crystal & symmetry & case & theory & remark & result \\
\hline
tetragonal Mg2Ir5B2As & P4/mbm, no. 127 & - & DFT (r2SCAN) & - & a-axis lattice constant 9.397 Å; c lattice constant 2.960 Å \\
Al/F co-substituted rutile TiO2 (1 Ti-site Al and 1 O-site F per 8 f.u.) & - & most energetically favorable configuration examined, (101) film epitaxially constrained to the SnO2 lattice, symmetry P1 & HSE06 on r2SCAN+rVV10 geometries & not checked against measurements; for one orientation of the dopants & theoretical electronic band gap 3.83 eV \\
a-HfO2 slab with 6.7 surface OH per nm² & - & reaction O-[C4H12NSi]* + Hf(MeCp)2Me(OMe) → O-Hf(MeCp)2(OMe)* + [C4H12NSi]Me (Hf(MeCp)2Me(OMe) = methoxo(methyl)bis(methylcyclopentadienyl)hafnium) at a full inhibitor layer of bis(dimethylamino)dimethylsilane (bound by SiMe2(NMe2)2 + H* → SiC4H12N* + C2H7N; 1.7 per nm²), less one molecule per cell,, supercell area of 1.19 nm² & r2SCAN+rVV10 & an unconfirmed saddle; one patch of a glass that a learned potential made; other bonds change too & length of the reacting Si–C bond in the transition-state structure 2.43 Å; length of the reacting Hf–O bond in the transition-state structure 2.38 Å; length of the reacting Si–O bond in the transition-state structure 1.70 Å; length of the reacting Hf–C bond in the transition-state structure 2.48 Å \\
TiO2/ZrO2 superlattice (rutile phase, (100) stacking) & - & 2 and 1 cation planes in turn, stress-free, space group Pnn2, the ideal rutile cell's axes & r2SCAN+rVV10 & this method missed its lab check; the rutile cell can't hold a distortion that may lower it; the cell is polar, so this may be a frozen ferroelectric's response; undoped rutile TiO2 comes out much too soft & wavenumber of the soft transverse optical phonon polarised along a 169 cm⁻¹; soft-mode frequency ωs in the b direction 166 cm⁻¹; soft-mode frequency (E ∥ c) 123 cm⁻¹; soft-mode fraction of the ionic dielectric constant along a 0.11; fraction of the b-axis ionic permittivity due to the soft mode 0.23; soft-mode dielectric strength normalised to the sum over all polar phonons (E ∥ c) 0.11 \\
interstitial H in amorphous In-Ga oxide (In:Ga = 1:2) & - & Fermi level at the conduction band minimum, against ½H2 & DFT (r2SCAN) & a learned potential made the glass; the activation energy is too high, to judge by measurements & σ(E_f,min + Em,LR) over samples, q = +1 0.07 eV \\
Si(OEt)4 adsorbed on Mo(110), with half a layer of O in threefold hollows (2×1) & - & coverage 0.89 per nm², intact & r2SCAN+rVV10 & at best metastable, as a reacted form is lower in r2SCAN+rVV10 & shortest O-Mo bond length between adsorbate and surface 2.51 Å; largest change in carbon-oxygen bond length on adsorption 0.044 Å; largest change in silicon-oxygen bond length on adsorption 0.043 Å \\
(101)-oriented α-cristobalite SiO2 with 4.9 single surface silanol groups per square nanometer & - & etch step (*O)3Ti(OH) + HF(g) + H2O(g) → (*O)3TiF + H2O(g) + H2O(g) (HF replacing OH, with H2O as the proton's relay; Ti in place of the reacting Si atom), in-plane cell area of 1.63 nm² & HSE06-D3(BJ)//r2SCAN+rVV10 with a CCSD(T) cluster correction & r2SCAN+rVV10 missed its lab check on barriers; a barrierless path may exist; a higher saddle may lie on the way; the saddle covers only a later part of the step & kinetic barrier from the starting point of the reaction pathway 0.12 eV; ΔETS vs. isolated reactants -1.49 eV; overall barrier height (greatest energy of any state above any preceding one, desorption steps included) 1.30 eV \\
HfSiO4 & I41/amd & vacancy of O, net spin 1 μB at charge +1 and 0 μB at charge 0 & HISS & one charge is never the lowest (negative U); such values missed their lab check & full width at half maximum of the emission band at 0 K for electron capture at charge +1 0.60 eV; full width at half maximum of the emission band at 0 K for hole capture at charge 0 0.61 eV \\
β-Si3N4(0001) surface with 6.0 NH2 and 6.0 NH groups per nm² & - & Si atom (in C3H9Si; bonded to 3 C, and to N of the surface) of the adsorbed product of the step N-H* + SiMe3Cl → N-SiMe3* + HCl, surface coverage 0.67 nm⁻² & PBEsol ΔSCF on r2SCAN+rVV10 geometries & not checked against measurements; the product may have lower forms & Si 2p3/2 core-level shift with respect to Si bound to 3 C and Cl in gaseous trimethylchlorosilane -2.33 eV \\
amorphous InGaZnO4 of low density (4.75 g/cm³) & - & O atom (bonded to 1 In, 1 Ga and 1 Zn; 3.10 Å from the defect) at an O vacancy holding one H (charge -1; as H on metal; the missing O was bonded to 1 In, 1 Ga and 1 Zn; nearest metals In at 1.7 Å, Zn at 1.8 Å, Ga at 2.3 Å, In at 3.7 Å and In at 4.2 Å) & HSE06 on r2SCAN geometries & such values missed their lab check; a learned potential made the glass; metals trap two of the electrons, and in HSE06 such forms are almost never as stable as charge +1 & C_Q(¹⁷O) -5.40 MHz \\
oxygen vacancy in 1:3:2 amorphous In-Ga-Zn oxide (In:Ga:Zn cation ratio) & - & - & HSE06 (relaxed in HSE06) & a learned potential made the glass; not checked against measurements; in r2SCAN it would probably ionise first at most sites; a larger cell would probably lower r2SCAN's barrier at some sites & SD over sites of the lowest one-hop vacancy diffusion barrier, charge state 0 0.41 eV \\
gaseous ScCl & - & name: scandium monochloride & ωB97M-V without VV10//ωB97X-D3(BJ) & not checked against measurements; a ground state's spin is unsure; spin-contaminated & static isotropic electronic polarizability α_iso 15.6 Å^3 \\
GaN & P63mc & H on N's site at the threading screw (c-type) dislocation, Burgers vector [0001], line along [0001], lowest core structure found, one defect per 10.4 Å of line & HSE06 on r2SCAN geometries & the same calculation in r2SCAN missed its lab check in Si & defect–dislocation interaction energy at EF = Eg/2 above the VBM, attraction counted as positive, charge +1 at the core and +2 in bulk 4.34 eV; defect–dislocation interaction energy at defect charge q = +2, with attraction counted as positive 4.32 eV; defect–dislocation interaction energy at defect charge q = 0, with attraction counted as positive 5.66 eV \\
hydroxylated monoclinic ZrO2(-111), with 4.5 bridging OH per nm² & - & reaction O-H* + O-Zr(NEtMe)3* → (O)2Zr(NEtMe)2* + HNEtMe (later ligand exchange; following O-H* + Zr(NEtMe)4 → O-Zr(NEtMe)3* + HNEtMe; the grafted Zr is bonded to two O of the surface), 1.33 nm² cell & r2SCAN+rVV10 & - & d(H–N) at the TS (bond formed) 1.37 Å; d(O–H) at the TS (bond cleaved) 1.17 Å; R(Zr-N) in the transition-state geometry, shorter of the two bonds broken 2.24 Å; transition-state interatomic distance of the Zr–N bond broken in the reaction, larger of two values 3.28 Å; lower limit of the transition-state imaginary frequency 832 cm⁻¹ \\
B-tantalum pentoxide & C2/c, no. 15 & Ar interstitial, μi = μi(pure element) for every species & hybrid DFT (HSE06) & a lower state may be missing; the guest may have taken a host atom's site; not checked against measurements & defect formation energy ΔHD,q (q = +3, EF = EV) 0.03 eV \\
Y3WB7 & Cmcm & r2SCAN structure, axes a < c < b & hybrid DFT (HSE06) & - & average Fermi velocity 3.92 ×10⁵ m/s \\
gaseous As(tBu)⁻ & - & doublet, anion of: (tert-butyl)arsenic & ωB97X-D3(BJ) & - & ZPE 3.261 eV \\
a Si dangling bond (backed by three Si) near the interface of HfSiO4 on Si(001) & - & 0.7 Å into the Si from interface 1, the upper (001) face of Si against HfSiO4, Fermi level at the VBM of Si, against H2 molecules & hybrid DFT (HSE06) & one site in one model; not checked against measurements & formation energy relative to the H-passivated site (q = +1) 1.04 eV; formation energy relative to the H-passivated site (q = 0) 1.15 eV; formation energy relative to the H-passivated site (q = -1) 2.08 eV \\
gas-phase dissociation Sn(OH)(acac) → Sn(OH) + acac & - & acac: acetylacetonato & B2GP-PLYP-D3(BJ)//ωB97X-D3(BJ) & not checked against measurements & bond cleavage energy at 0 K 4.06 eV \\
3C-silicon carbide & - & P atom occupying a C lattice site, q = +1, no scattering by free electrons or holes & r2SCAN + T-matrix and Boltzmann transport & this method missed its lab check on dopants that give free carriers; the defect's scattering is probably a little low; may not be converged in the phonon mesh & defect density required to reduce the lattice thermal conductivity by 10% at 300 K 1e+19 cm^-3; defect density required to reduce the lattice thermal conductivity by 50% at 300 K 3.1e+20 cm^-3 \\
Si-substituted Pbca HfO2 (antipolar orthorhombic), Si/(all cations) = 6.25% & - & epitaxially strained to the (111) plane of the polar phase at +1% biaxial strain, in its own lowest-energy orientation, single Hf30Si2O64 SQS & r2SCAN+rVV10 & - & effective coordination number (ECN) of Si 4.3; mean bond distance of Si to its bonded neighbours 1.728 Å; effective coordination number (ECN) of Hf 6.7; mean bond distance of Hf to its bonded neighbours 2.138 Å; effective coordination number (ECN) of O 3.1; mean bond distance of O to its bonded neighbours 2.087 Å \\
the gas-phase dissociative electron attachment e⁻ + MoO2EtCl → MoO2Cl + C2H5⁻ & - & - & ωB97M-V//ωB97X-D3(BJ) & not checked against measurements & 0 K thermochemical limit for the reaction 3.03 eV \\
OCHC(O)O* + O* -> OC(O)CO* + OH* on Cu (111) & - & - & rev-vdW-DF2 & - & breaking C-H bond distance at the TS 1.44 Å; H–O distance in the transition state, forming bond 1.18 Å; TS imaginary mode frequency with a frozen slab (absolute value) 997 cm⁻¹; net Bader charge of the adsorbate at the transition state -1.35 e; ZPE(TS) − ZPE(reactant state) -0.18 eV \\
freestanding single-vacancy graphene (one C removed) with one He atom on it & - & at the transition state for permeation & r2SCAN+rVV10 & - & sheet deformation energy 0.50 eV; total magnetic moment μ_tot (spin contribution) 0.00 Bohr magnetons \\